First-principles data

## free-standing rutile (P42/mnm) TiO₂(110) slab with 6 cation layers, 2 × 1 lateral supercell, no passivation, Ta_Ti ×1 and N_O ×1 per 38 Å² cell, dopants in the outermost cation plane
r2SCAN on r2SCAN+rVV10 geometries results
remark: the same calculation in r2SCAN+rVV10 missed its lab check
segregation energy from the film's middle (negative if favorable): -0.358 eV per Ta